Simulation summary

Calculations on Na2LiNi3O6 (space group No. 2) (-4.5% (010) biaxial strain, out-of-plane dimension fixed) with PBEsol yield an average distance from each atom to its closest neighbor of 1.912 Å, a min. Na–1NN distance of 2.114 Å and a longest Na bond length in the first coordination shell of 2.260 Å.

With r2SCAN, we obtain for GeSi5N8 (space group No. 82) (+2% (110) biaxial strain, out-of-plane dimension fixed) an average distance from each atom to its closest neighbor of 1.765 Å, a min. Si–1NN distance of 1.740 Å and a longest Si bond length in the first coordination shell of 1.788 Å.

Calculations on CeFeCoGe2 (space group No. 119) (+2% (001) biaxial strain, out-of-plane dimension fixed) with PBEsol yield an average distance from each atom to its closest neighbor of 2.510 Å, a min. Ce–1NN distance of 3.169 Å and a longest Ce bond length in the first coordination shell of 3.206 Å.

With PBE, we obtain for Au4V2O7 (space group No. 164) (fixed Tl4V2O7 cell) an average distance from each atom to its closest neighbor of 1.923 Å and an average distance from the Au site to the atoms in its nearest-neighbour shell of 2.903 Å.

With PBEsol, we obtain for Ni3Au3Sn2 (space group No. 6) (+1% (001) biaxial strain, out-of-plane dimension fixed) an average distance from each atom to its closest neighbor of 2.626 Å, a min. Sn–1NN distance of 2.562 Å and a longest Sn bond length in the first coordination shell of 3.196 Å.

With PBEsol, we obtain for BaSrZr2O6 (space group No. 38) (sheared by +4.5% between the [010] and [001] axes) an average distance from each atom to its closest neighbor of 2.185 Å, a min. Zr–1NN distance of 2.027 Å and a longest Zr bond length in the first coordination shell of 2.229 Å.

With r²SCAN+D3(BJ), we obtain for TiSn2S4Se2 (space group No. 156) (sheared by +6.75% between the [1-100] and [0001] axes) an average distance from each atom to its closest neighbor of 2.540 Å, a min. Ti–1NN distance of 2.446 Å and a longest Ti bond length in the first coordination shell of 2.600 Å.

Calculations on NiPd (space group R-3m) (on the lattice of NiFe) with PBEsol yield an average distance from each atom to its closest neighbor of 2.391 Å and an average Pd-site bond length (12 nearest neighbors) of 2.529 Å.

Calculations on TiWN2 (space group No. 123) (fixed TiNbN2 cell) with PBEsol yield an average distance from each atom to its closest neighbor of 2.146 Å and an average W-site bond length (6 nearest neighbors) of 2.151 Å.

Calculations on NaBe2Ge2 (space group P4/nmm) (on the lattice of CaBe2Ge2) with r2SCAN yield an average distance from each atom to its closest neighbor of 2.472 Å and an average Na-site bond length (16 nearest neighbors) of 3.114 Å.

With PBEsol, we obtain for ScInO3 (space group No. 161) (fixed InGaO3 cell) an average distance from each atom to its closest neighbor of 2.008 Å and an average Sc-site bond length (6 nearest neighbors) of 2.058 Å.

With r2SCAN, we obtain for AlInN2 (space group Cm) (+1.5% biaxial strain in the (001) plane, other dimensions held) an average distance from each atom to its closest neighbor of 1.976 Å, a min. In–1NN distance of 2.118 Å and a longest In bond length in the first coordination shell of 2.204 Å.